DFT results

- Li2Ba2BeSi5O14 in C2, gap: G0W0: the Bethe-Salpeter equation (on r2SCAN's bands, from G0W0's gap) computed excitation energy of the lowest bright exciton (using the G0W0 quasiparticle gap) 7.66 eV